[HSE06 on r2SCAN geometries] a-InGaZnO (In:Ga:Zn = 3:2:1), Ga atom (bonded to 4 O; 3.15 Å from the defect) at interstitial H (charge +1; as a hydroxyl; nearest metals Ga at 2.4 Å, Ga at 2.7 Å, In at 2.8 Å, Ga at 3.1 Å and Ga at 3.4 Å) (remark: such values missed their lab check; a learned potential made the glass): ⁷¹Ga NMR quadrupolar coupling parameter C_Q = 12.8 MHz
[LAK on r2SCAN geometries] amorphous InGaZnO4 of low density (5.24 g/cm³), Ga atom (bonded to 4 O; 3.22 Å from the defect) at an O vacancy holding two H (charge 0; as two H on metals; the missing O was bonded to 2 In and 2 Zn; nearest metals In at 1.9 Å, In at 2.2 Å, Zn at 2.3 Å, Zn at 2.3 Å and Ga at 3.4 Å) (remark: such values missed their lab check; a learned potential made the glass): ⁷¹Ga NMR quadrupolar coupling parameter C_Q = 26.0 MHz
[HSE06 on r2SCAN geometries] amorphous In-Ga-Zn oxide (In:Ga:Zn = 1:3:2), Ga atom (bonded to 4 O; 3.03 Å from the defect) at an O vacancy (charge +2; the missing O was bonded to 2 In and 1 Ga; nearest metals Ga at 2.0 Å, Ga at 2.4 Å, In at 2.4 Å, In at 3.0 Å and Ga at 3.0 Å) (remark: such values missed their lab check; a learned potential made the glass; includes a lasting rearrangement of the glass): ⁷¹Ga NMR quadrupolar coupling parameter C_Q = 15.6 MHz
[LAK on r2SCAN geometries] a-InGaZnO (In:Ga:Zn = 1:1:4), Ga atom (bonded to 4 O; 3.92 Å from the defect) at an O vacancy (charge 0; the missing O was bonded to 4 Zn; nearest metals Zn at 1.5 Å, Zn at 1.8 Å, Zn at 1.9 Å, Zn at 2.8 Å and Zn at 3.3 Å) (remark: such values missed their lab check; a learned potential made the glass): ⁷¹Ga NMR quadrupolar coupling parameter C_Q = -13.1 MHz
[HSE06 on r2SCAN geometries] a-InGaO (In:Ga = 2:1), Ga atom (bonded to 4 O at 1.84 to 1.95 Å), defect-free quenched configuration #2 (remark: such values missed their lab check; a learned potential made the glass): ⁷¹Ga NMR quadrupolar coupling parameter C_Q = 27.7 MHz
[LAK on r2SCAN geometries] a-InGaO (In:Ga = 1:1), Ga atom (bonded to 4 O; 2.37 Å from the defect) at interstitial H (charge +1; as a hydroxyl; nearest metals Ga at 2.4 Å, In at 2.7 Å, Ga at 2.8 Å, In at 2.9 Å and In at 3.1 Å) (remark: such values missed their lab check; a learned potential made the glass; includes a lasting rearrangement of the glass): ⁷¹Ga NMR quadrupolar coupling parameter C_Q = 17.5 MHz
[LAK on r2SCAN geometries] a-InGaO (In:Ga = 1:2), Ga atom (bonded to 4 O; 3.32 Å from the defect) at interstitial H (charge +1; as a hydroxyl; nearest metals Ga at 2.4 Å, Ga at 2.4 Å, Ga at 2.7 Å, Ga at 2.8 Å and Ga at 3.0 Å) (remark: such values missed their lab check; a learned potential made the glass; includes a lasting rearrangement of the glass): ⁷¹Ga NMR quadrupolar coupling parameter C_Q = -17.3 MHz
[LAK on r2SCAN geometries] a-InGaZnO (In:Ga:Zn = 1:1:2), Ga atom (bonded to 4 O; 3.37 Å from the defect) at interstitial H (charge +1; as a hydroxyl; nearest metals Ga at 2.5 Å, Zn at 2.6 Å, Zn at 2.6 Å, Ga at 2.7 Å and In at 2.7 Å) (remark: such values missed their lab check; a learned potential made the glass): ⁷¹Ga NMR quadrupolar coupling parameter C_Q = 7.5 MHz
[LAK on r2SCAN geometries] amorphous In-Ga-Zn oxide (In:Ga:Zn = 4:1:1), Ga atom (bonded to 4 O; 3.31 Å from the defect) at an O vacancy holding one H (charge +1; as H on metal; the missing O was bonded to 3 In and 1 Ga; nearest metals In at 2.2 Å, In at 2.3 Å, Zn at 2.8 Å, In at 2.8 Å and Ga at 3.3 Å) (remark: such values missed their lab check; a learned potential made the glass; the sign means little, as η is near 1): ⁷¹Ga NMR quadrupolar coupling parameter C_Q = 18.0 MHz
[r2SCAN] a-GaZnO (Ga:Zn = 1:1), Ga atom (bonded to 5 O; 1.90 Å from the defect) at an O vacancy (charge +2; the missing O was bonded to 2 Ga and 1 Zn; nearest metals Ga at 1.9 Å, Ga at 2.0 Å, Zn at 2.2 Å, Zn at 3.1 Å and Ga at 3.2 Å) (remark: such values missed their lab check; a learned potential made the glass): ⁷¹Ga NMR quadrupolar coupling parameter C_Q = 5.5 MHz, η_Q = 0.23
[LAK on r2SCAN geometries] amorphous Ga2O3, Ga atom (bonded to 5 O at 1.87 to 2.16 Å), defect-free, quenched sample 1 (remark: such values missed their lab check; a learned potential made the glass; the sign means little, as η is near 1): ⁷¹Ga NMR quadrupolar coupling parameter C_Q = 17.5 MHz
[LAK on r2SCAN geometries] a-InGaO (In:Ga = 3:1), Ga atom (bonded to 4 O; 3.01 Å from the defect) at interstitial H (charge -1; as H on metal; nearest metals Ga at 1.5 Å, Ga at 3.0 Å, In at 3.0 Å, Ga at 3.1 Å and Ga at 3.2 Å) (remark: such values missed their lab check; a learned potential made the glass; usually not the lowest form at this charge): ⁷¹Ga NMR quadrupolar coupling parameter C_Q = 23.1 MHz
[HSE06 on r2SCAN geometries] a-GaZnO (Ga:Zn = 1:2), Ga atom (bonded to 4 O at 1.84 to 1.89 Å), defect-free quenched configuration #1 (remark: such values missed their lab check; a learned potential made the glass): ⁷¹Ga NMR quadrupolar coupling parameter C_Q = -22.9 MHz
[LAK on r2SCAN geometries] a-InGaZnO (In:Ga:Zn = 3:1:1), Ga atom (with a share of the trapped electrons; neighbours O at 1.92, 1.94 and 2.04 Å; nearest metal In at 2.76 Å; 1.43 Å from the defect) at an O vacancy holding one H (charge -1; as H on metal; the missing O was bonded to 3 In and 1 Ga; nearest metals Ga at 1.4 Å, In at 2.0 Å, In at 2.5 Å, In at 3.6 Å and Ga at 3.9 Å) (remark: such values missed their lab check; a learned potential made the glass; metals trap two of the electrons, and in HSE06 such forms are almost never as stable as charge +1; the sign means little, as η is near 1): ⁷¹Ga NMR quadrupolar coupling parameter C_Q = 24.6 MHz, η_Q = 0.93
[r2SCAN with semicore states] a-InGaZnO (In:Ga:Zn = 5:1:3), Ga atom (bonded to 4 O at 1.84 to 1.85 Å), defect-free quenched configuration #1 (remark: such values missed their lab check; a learned potential made the glass): ⁷¹Ga NMR quadrupolar coupling parameter C_Q = 19.4 MHz
[HSE06 on r2SCAN geometries] a-GaZnO (Ga:Zn = 5:1), Ga atom (bonded to 4 O; 3.44 Å from the defect) at interstitial H (charge +1; as a hydroxyl; nearest metals Ga at 2.3 Å, Ga at 2.4 Å, Ga at 2.5 Å, Ga at 2.5 Å and Ga at 3.1 Å) (remark: such values missed their lab check; a learned potential made the glass): ⁷¹Ga NMR quadrupolar coupling parameter C_Q = -15.7 MHz
[LAK on r2SCAN geometries] amorphous In-Ga oxide (In:Ga = 1:5), Ga atom (neighbours O at 1.85, 1.86, 1.88 and 1.90 Å; nearest metal Ga at 2.77 Å; 3.15 Å from the defect) at an O vacancy (charge +2; the missing O was bonded to 3 Ga; nearest metals Ga at 2.1 Å, Ga at 2.6 Å, Ga at 2.7 Å, Ga at 3.1 Å and Ga at 3.4 Å) (remark: such values missed their lab check; a learned potential made the glass; includes a lasting rearrangement of the glass; the sign means little, as η is near 1): ⁷¹Ga NMR quadrupolar coupling parameter C_Q = 10.6 MHz, η_Q = 0.89
[HSE06 on r2SCAN geometries] a-InGaZnO (In:Ga:Zn = 1:2:1), Ga atom (bonded to 4 O at 1.79 to 1.91 Å) (the higher in coupling of 2 such), defect-free quenched configuration #4 (remark: such values missed their lab check; a learned potential made the glass; the sign means little, as η is near 1): ⁷¹Ga NMR quadrupolar coupling parameter C_Q = 16.0 MHz